First-principles data

| Compound | Functional | Remark | Result | experimental value |
|---|---|---|---|---|
| Ar(111) on top of GaPO₄(0001) | r2SCAN+rVV10 with HSE06 band edges | - | valence band lineup (Ar measured from GaPO₄) -1.79 eV; conduction band lineup (Ar measured from GaPO₄) 1.91 eV | - |
| ZnO(10-10) on top of YCrO₃(110) | r2SCAN+rVV10 with HSE06 band edges | - | valence band lineup (ZnO measured from YCrO₃) -0.141 eV; conduction band lineup (ZnO measured from YCrO₃) -2.05 eV | - |
| Bi₂Se₃(0001) on top of V₂O₅(001) | r2SCAN+rVV10 with HSE06 band edges | - | valence band lineup (Bi₂Se₃ measured from V₂O₅) 2.44 eV; conduction band lineup (Bi₂Se₃ measured from V₂O₅) -0.176 eV | - |
| I41/a SrMoO4(101) on R-3m AgScO2(0001) | r2SCAN+rVV10 with HSE06 band edges | - | valence band lineup (SrMoO₄ measured from AgScO₂) -2.03 eV; conduction band lineup (SrMoO₄ measured from AgScO₂) -0.374 eV | - |
| CdCN₂(01-12) on top of BP(110) | r2SCAN+rVV10 with HSE06 band edges | - | valence band lineup (CdCN₂ measured from BP) -1.19 eV; conduction band lineup (CdCN₂ measured from BP) 0.460 eV | - |
| AlInN₂(110) [wurtzite (10-10)] on top of MgAl₂Se₄(0001) | r2SCAN+rVV10 with HSE06 band edges | - | valence band lineup (AlInN₂ measured from MgAl₂Se₄) -0.249 eV; conduction band lineup (AlInN₂ measured from MgAl₂Se₄) 0.307 eV | - |
| SiC₂N₄(110) on top of BAs(110) | r2SCAN+rVV10 with HSE06 band edges | - | valence band lineup (SiC₂N₄ measured from BAs) -2.10 eV; conduction band lineup (SiC₂N₄ measured from BAs) 1.71 eV | - |
| cubic ZrO₂(111) on top of Na₂Se(111) | r2SCAN+rVV10 with HSE06 band edges | - | valence band lineup (ZrO₂ measured from Na₂Se) -3.00 eV; conduction band lineup (ZrO₂ measured from Na₂Se) -0.948 eV | - |
| Li₂Se(110) on top of trigonal SiO₂(01-11) | r2SCAN+rVV10 with HSE06 band edges | - | valence band lineup (Li₂Se measured from SiO₂) 3.37 eV; conduction band lineup (Li₂Se measured from SiO₂) -0.822 eV | - |
| SnO(001) on top of AlGa₃N₄(010) [wurtzite (11-20)] | r2SCAN+rVV10 with HSE06 band edges | - | valence band lineup (SnO measured from AlGa₃N₄) 1.24 eV; conduction band lineup (SnO measured from AlGa₃N₄) -2.25 eV | - |
| InGaZnO₄(11-20) on top of ScBO₃(10-11) | r2SCAN+rVV10 with HSE06 band edges | - | valence band lineup (InGaZnO₄ measured from ScBO₃) 1.04 eV; conduction band lineup (InGaZnO₄ measured from ScBO₃) -2.29 eV | - |
| BPO₄(100) on top of Ca₄P₂O(001) | r2SCAN+rVV10 with HSE06 band edges | - | valence band lineup (BPO₄ measured from Ca₄P₂O) -8.07 eV; conduction band lineup (BPO₄ measured from Ca₄P₂O) -0.467 eV | - |
| Ia-3 Y2O3(110) on Fd-3m Si(110) | r2SCAN+rVV10 with HSE06 band edges | - | valence band lineup (Y₂O₃ measured from Si) -3.89 eV; conduction band lineup (Y₂O₃ measured from Si) 0.676 eV | the interface of Si with Y2O3: valence band offset 1.6 eV (in size, film, XPS), conduction band offset 3.3 eV (in size, film, XPS) |
| Al₅C₃N(0001) on top of ZnO(0001)B, coincidence cell 2 | r2SCAN+rVV10 with HSE06 band edges | - | valence band lineup (Al₅C₃N measured from ZnO) 1.36 eV; conduction band lineup (Al₅C₃N measured from ZnO) 1.14 eV | - |
| Pna21 ZnSiN2(100) on Fm-3m Ar(100), fit 3 | r2SCAN+rVV10 with HSE06 band edges | - | valence band lineup (ZnSiN₂ measured from Ar) 4.09 eV; conduction band lineup (ZnSiN₂ measured from Ar) -1.44 eV | - |
| Pnma Sb2Se3(100) on Fm-3m GeTe(100) | r2SCAN+rVV10 with HSE06 band edges | - | valence band lineup (Sb₂Se₃ measured from GeTe) -1.24 eV; conduction band lineup (Sb₂Se₃ measured from GeTe) -0.183 eV | - |
| NbO₂(100) on top of SnO₂(101) | r2SCAN+rVV10 with HSE06 band edges | - | valence band lineup (NbO₂ measured from SnO₂) 2.54 eV; conduction band lineup (NbO₂ measured from SnO₂) 1.21 eV | - |
| MgAl₂O₄(100) on top of Ba₂ZnN₂(001) | r2SCAN+rVV10 with HSE06 band edges | - | valence band lineup (MgAl₂O₄ measured from Ba₂ZnN₂) -4.39 eV; conduction band lineup (MgAl₂O₄ measured from Ba₂ZnN₂) 1.70 eV | - |
| Sr₂NBr(10-14) on top of Ge(110) | r2SCAN+rVV10 with HSE06 band edges | - | valence band lineup (Sr₂NBr measured from Ge) -1.80 eV; conduction band lineup (Sr₂NBr measured from Ge) 0.411 eV | - |
| PbTe(100) on top of SrMg₂N₂(0001) | r2SCAN+rVV10 with HSE06 band edges | - | valence band lineup (PbTe measured from SrMg₂N₂) 0.506 eV; conduction band lineup (PbTe measured from SrMg₂N₂) -2.05 eV | - |
| Ca₄Sb₂O(001) on top of cubic GaN(110) | r2SCAN+rVV10 with HSE06 band edges | - | valence band lineup (Ca₄Sb₂O measured from GaN) 1.91 eV; conduction band lineup (Ca₄Sb₂O measured from GaN) 0.268 eV | - |
| P42/mnm MgF2(100) on Pm-3m BaSnO3(100), fit 2 | r2SCAN+rVV10 with HSE06 band edges | - | valence band lineup (MgF₂ measured from BaSnO₃) -3.19 eV; conduction band lineup (MgF₂ measured from BaSnO₃) 3.86 eV | - |
| CuBr(110) on top of MgMoN₂(10-12) | r2SCAN+rVV10 with HSE06 band edges | - | valence band lineup (CuBr measured from MgMoN₂) -1.05 eV; conduction band lineup (CuBr measured from MgMoN₂) -0.146 eV | - |
| ZnRh₂O₄(111) on top of WSe₂(0001) | r2SCAN+rVV10 with HSE06 band edges | - | valence band lineup (ZnRh₂O₄ measured from WSe₂) -0.691 eV; conduction band lineup (ZnRh₂O₄ measured from WSe₂) 0.827 eV | - |
| K₂SiF₆(111) on top of rhombohedral Al₂O₃(0001) | r2SCAN+rVV10 with HSE06 band edges | - | valence band lineup (K₂SiF₆ measured from Al₂O₃) -3.61 eV; conduction band lineup (K₂SiF₆ measured from Al₂O₃) -1.61 eV | - |
| PbS(100) on top of CaCl₂(010) | r2SCAN+rVV10 with HSE06 band edges | - | valence band lineup (PbS measured from CaCl₂) 2.93 eV; conduction band lineup (PbS measured from CaCl₂) -3.67 eV | - |
| PrOI(001) on top of FeAs₂(101) | r2SCAN+rVV10 with HSE06 band edges | 4f levels left out | valence band lineup (PrOI measured from FeAs₂) -2.11 eV; conduction band lineup (PrOI measured from FeAs₂) 0.886 eV | - |
| Ca₂Pt₃O₈(0001) on top of SiC(111)A [F-43m], coincidence cell 2 | r2SCAN+rVV10 with HSE06 band edges | - | valence band lineup (Ca₂Pt₃O₈ measured from SiC) -0.522 eV; conduction band lineup (Ca₂Pt₃O₈ measured from SiC) 0.217 eV | - |
| SrBi₂O₄(100) on top of NdAlO₃(10-14), coincidence cell 2 | r2SCAN+rVV10 with HSE06 band edges | 4f levels left out | valence band lineup (SrBi₂O₄ measured from NdAlO₃) 1.65 eV; conduction band lineup (SrBi₂O₄ measured from NdAlO₃) -0.491 eV | - |
| BaF₂(111) on top of BaSe₃(101), coincidence cell 2 | r2SCAN+rVV10 with HSE06 band edges | - | valence band lineup (BaF₂ measured from BaSe₃) -4.25 eV; conduction band lineup (BaF₂ measured from BaSe₃) 2.73 eV | - |
| WO₃(001) on top of SrTiO₃(100) | r2SCAN+rVV10 with HSE06 band edges | - | valence band lineup (WO₃ measured from SrTiO₃) 0.512 eV; conduction band lineup (WO₃ measured from SrTiO₃) -1.16 eV | - |
| Pnma SrZrO3(001) on F-43m GaAs(110) | r2SCAN+rVV10 with HSE06 band edges | - | valence band lineup (SrZrO₃ measured from GaAs) -3.56 eV; conduction band lineup (SrZrO₃ measured from GaAs) 0.433 eV | - |